HSE06 with spin–orbit coupling run on niobium sesquioxide (space group R-3), conduction-band electrons (remark: The electrons are so heavy that they may hop rather than move in bands, which the calculation assumes) finished: maximum S²σ/τ at 300 K = 13 ×10¹⁰ W/(m K² s), maximum S²σ/τ at 600 K = 15 ×10¹⁰ W/(m K² s), maximum S²σ/τ at 900 K = 18 ×10¹⁰ W/(m K² s)
r²SCAN run on K₂C₂O₄·H₂O (space group C2/c) finished: average phonon frequency of the K atoms = 126 cm^-1, average phonon frequency of the H atoms = 1704 cm^-1, average phonon frequency of the C atoms = 952 cm^-1, average phonon frequency of the O atoms = 446 cm^-1
r²SCAN run on Ba3Ga3NbSi2O14 (space group P321) (remark: signs depend on the cell's orientation) finished: piezoelectric matrix element e11 (stress-charge form) = -0.49 C/m², piezoelectric matrix element e14 (stress-charge form) = -0.05 C/m²
r²SCAN run on B20 nickel monosilicide finished: F_vib(50 K) = 44 meV/atom, F_vib(100 K) = 42 meV/atom, F_vib(200 K) = 30 meV/atom, F_vib(298 K) = 8 meV/atom, F_vib(600 K) = -100 meV/atom, F_vib(1000 K) = -301 meV/atom
r²SCAN run on Na₃SnSi₃O₉F (space group C2/m) finished: √⟨u_a²⟩ of F at 298 K = 0.132 Å, rms vibrational amplitude of F in the b direction at 298 K = 0.121 Å, root-mean-square displacement of fluorine along the c axis at 298 K = 0.130 Å
r2SCAN with spin–orbit coupling run on CdInPSe (space group R3m), free holes (remark: The undoped crystal's own electrons and holes change the coefficient by 10 μV/K or more up to 10¹⁸ per cm³ at 900 K, and the second set's often at heavier doping and lower temperature too. Those values hang on the gap, and on giving electrons and holes the same relaxation time. r2SCAN usually makes a gap too narrow. HSE06 gives these bands a gap of 1.29 eV) finished: peak τ-scaled power factor σS²/τ at 300 K under the constraint abs(S) ≥ 100 μV K⁻¹ = 8.5 ×10¹⁰ W/(m K² s)
r²SCAN run on LaInOSe₂ (space group Aem2) finished: maximum electronic contribution to the Pockels coefficient = 0.74 pm/V
r²SCAN run on AlTa₇N₈ (space group Fm-3m) (remark: has imaginary modes) finished: most negative vibrational frequency of the lattice = -160 cm^-1, ω_max = 640 cm^-1
r2SCAN+rVV10 run on KHg₂O₂I (space group P6₂22) finished: F_vib(50 K) = 35 meV/atom, F_vib(100 K) = 28 meV/atom, F_vib(200 K) = 1 meV/atom, F_vib(298 K) = -36 meV/atom, F_vib(600 K) = -189 meV/atom, F_vib(1000 K) = -449 meV/atom
r2SCAN+U and HSE06 run on YCrWO₆ (space group Pna2₁) finished: electronic dielectric constant = 4.77, ionic permittivity = 12.6, refractive index = 2.19, optical birefringence = 0.093, R (below E_g) = 0.138, electronic polarizability α_e = 13.7 Å³ per formula unit
r2SCAN with spin–orbit coupling run on Hf2Se3S3 (space group Pm), holes (remark: The undoped crystal's own electrons and holes change the coefficient by 10 μV/K or more up to 10¹⁸ per cm³ at 600 K and up to 10¹⁹ at 900 K, and the second set's often at heavier doping and lower temperature too. Those values hang on the gap, and on giving electrons and holes the same relaxation time. r2SCAN usually makes a gap too narrow. HSE06 gives these bands a gap of 1.21 eV) finished: Seebeck coefficient S at T = 600 K and doping concentration 1e+18 cm⁻³ = 556 uV/K, Seebeck coefficient S at T = 600 K and doping concentration 1e+19 cm⁻³ = 369 uV/K, Seebeck coefficient S at T = 600 K and doping concentration 1e+20 cm⁻³ = 178 uV/K, Seebeck coefficient S at T = 600 K and doping concentration 1e+21 cm⁻³ = 48 uV/K
r2SCAN+U run on GaVF₆ (space group R-3) finished: average phonon frequency of the Ga atoms = 257 cm^-1, average phonon frequency of the V atoms = 328 cm^-1, average phonon frequency of the F atoms = 317 cm^-1
r²SCAN run on YAgZrS₄ (space group Imma) finished: electronic dielectric constant = 7.32, ionic permittivity = 13.9, refractive index = 2.71, optical birefringence = 0.091, R (below E_g) = 0.212, electronic polarizability α_e = 26.8 Å³ per formula unit
r2SCAN+rVV10 run on ThTe₂I₂ (space group C2/m) finished: ω_max = 208 cm^-1, highest zone-centre LO frequency = 206 cm^-1, arithmetic mean of the phonon frequencies = 90 cm^-1, θ_D (from mean phonon frequency) = 173 K, maximum phonon gap = 40 cm^-1, zero-point energy = 16.7 meV/atom
r2SCAN+rVV10 run on emplectite (BiCuS₂) finished: average phonon frequency of the Bi atoms = 77 cm^-1, average phonon frequency of the Cu atoms = 116 cm^-1, average phonon frequency of the S atoms = 238 cm^-1
r²SCAN run on SrCa3S4 (space group Cmmm), at 600 K finished: percentage ratio of third-order to harmonic forces under classical thermal sampling = 25, Γ_4ph as a percentage of Γ_total for heat-carrying phonons = 17, Wigner coherence term as a percentage of total κ_L = 6
HSE06 with spin–orbit coupling run on La₆MgSn₂S₁₄ (space group P3), free holes finished: maximum S²σ/τ at 300 K = 3.9 ×10¹⁰ W/(m K² s), maximum S²σ/τ at 600 K = 11 ×10¹⁰ W/(m K² s), maximum S²σ/τ at 900 K = 16 ×10¹⁰ W/(m K² s)
r²SCAN run on BiScO₄ (space group Cmmm), for T = 600 K finished: percentage ratio of third-order to harmonic forces under classical thermal sampling = 21, Γ_4ph as a percentage of Γ_total for heat-carrying phonons = 8, Wigner coherence term as a percentage of total κ_L = 4
HSE06 with spin–orbit coupling run on CaP₇ (space group P2₁/c), conduction-band electrons finished: Seebeck coefficient S at T = 900 K and doping concentration 1e+18 cm⁻³ = -658 uV/K, Seebeck coefficient S at T = 900 K and doping concentration 1e+19 cm⁻³ = -460 uV/K, Seebeck coefficient S at T = 900 K and doping concentration 1e+20 cm⁻³ = -267 uV/K, Seebeck coefficient S at T = 900 K and doping concentration 1e+21 cm⁻³ = -106 uV/K
r2SCAN with spin–orbit coupling run on NaLaMgTeO6 (space group P21/m), electrons finished: Seebeck coefficient S at T = 900 K and doping concentration 1e+18 cm⁻³ = -558 uV/K, Seebeck coefficient S at T = 900 K and doping concentration 1e+19 cm⁻³ = -361 uV/K, Seebeck coefficient S at T = 900 K and doping concentration 1e+20 cm⁻³ = -176 uV/K
r²SCAN run on AgAuSe₄ (space group P2/c), for T = 300 K finished: median group velocity v_g of the heat carriers in the direction of maximum thermal conductivity = 1.3 km s⁻¹, median phonon scattering time for heat-carrying modes in the direction of best heat conduction = 22 ps
r2SCAN with spin–orbit coupling run on ScAlCO (space group P6₃mc), conduction-band electrons finished: Seebeck coefficient S at T = 300 K and doping concentration 1e+18 cm⁻³ = -584 uV/K, Seebeck coefficient S at T = 300 K and doping concentration 1e+19 cm⁻³ = -386 uV/K, Seebeck coefficient S at T = 300 K and doping concentration 1e+20 cm⁻³ = -199 uV/K, Seebeck coefficient S at T = 300 K and doping concentration 1e+21 cm⁻³ = -70 uV/K
HSE06 with spin–orbit coupling run on Sr₂AuSb (space group Fm-3m), free holes finished: Seebeck coefficient S at T = 900 K and doping concentration 1e+18 cm⁻³ = 212 uV/K, Seebeck coefficient S at T = 900 K and doping concentration 1e+19 cm⁻³ = 412 uV/K, Seebeck coefficient S at T = 900 K and doping concentration 1e+20 cm⁻³ = 249 uV/K, Seebeck coefficient S at T = 900 K and doping concentration 1e+21 cm⁻³ = 107 uV/K
r²SCAN run on Bi₂Ge₃S₆ (space group C2/m) (remark: has imaginary modes; without LO-TO splitting) finished: highest phonon wavenumber at q = 0 (without LO–TO splitting) = 296 cm^-1
r2SCAN+U run on ZnNi₂F₆ (space group P4₂/mnm) finished: average phonon frequency of the Zn atoms = 193 cm^-1, average phonon frequency of the Ni atoms = 236 cm^-1, average phonon frequency of the F atoms = 309 cm^-1
r²SCAN run on erbium oxysulfide (space group P-3m1) finished: strongest infrared line wavenumber = 387 cm^-1, integrated molar absorption coefficient of the strongest IR band = 1691 km/mol, total IR intensity = 3480 km/mol, frequency of the highest polar LO mode = 567 cm^-1
r²SCAN run on ZnSiP (space group C2/m) finished: F_vib(50 K) = 47 meV/atom, F_vib(100 K) = 44 meV/atom, F_vib(200 K) = 30 meV/atom, F_vib(298 K) = 6 meV/atom, F_vib(600 K) = -105 meV/atom, F_vib(1000 K) = -310 meV/atom
r2SCAN+rVV10 run on MgHgTe₂ (space group P3m1) finished: pressure coefficient of the highest-frequency mode = 10.4 cm-1/GPa, −d ln ω_max/d ln V = 1.71, minimum mode Grüneisen parameter γ_min (ω ≥ 50 cm-1) = 1.3, bulk modulus = 40 GPa
r²SCAN run on SrCa₂SbN (space group P4/mmm), for T = 300 K finished: median phonon MFP for thermal transport = 8.7 nm, median group velocity of heat-carrying phonons = 2.6 km s⁻¹, median lifetime of heat-carrying phonons = 5.1 ps
r²SCAN run on tin(IV) sulfide (space group Fd-3m) finished: specific heat at constant volume at 298 K = 0.372 J/(g K)
r²SCAN run on Cd₂GeP₄ (space group Pnma), for T = 300 K finished: lattice thermal conductivity κ_L = 4.7 W/(m K), isotope-pure lattice thermal conductivity (LTC) = 4.8 W/(m K), κ_lat (grain size 100 nm) = 2.4 W/(m K), phononic thermal diffusivity = 2.8 mm²/s, constant-volume volumetric heat capacity ρc_v = 1.68 MJ/(m³ K), heat-capacity-weighted anharmonic linewidth (% of frequency) = 1.2
HSE06 with spin–orbit coupling run on HgGa2Se2 (space group R-3m), holes finished: peak τ-scaled power factor σS²/τ at 300 K under the constraint abs(S) ≥ 100 μV K⁻¹ = 8.6 ×10¹⁰ W/(m K² s), peak τ-scaled power factor σS²/τ at 600 K under the constraint abs(S) ≥ 100 μV K⁻¹ = 28 ×10¹⁰ W/(m K² s)